Computed values

At the HSE06 level, neutral interstitial Al in trigonal InGa₅Al₂N₈ (P3m1, No. 156) (48-atom supercell) shows a calculated largest energy gap near the Fermi level of 1.169 eV and a calculated HOMO-LUMO gap of 0.000 eV. According to r2SCAN, neutral As on the Sb site in monoclinic Zr₁₀CrSb₄As (C2, No. 5) (32-atom supercell) has a density of electronic states g(E) within roughly 0.4 eV on either side of the Fermi level of 0.780 states/eV per atom.